Computed values

MACE-MPA-0 (machine-learned potential) run on BaGe₂LaZn₂ [P6̄m2, no. 187] finished: cell volume per atom = 25.7 Å³ per atom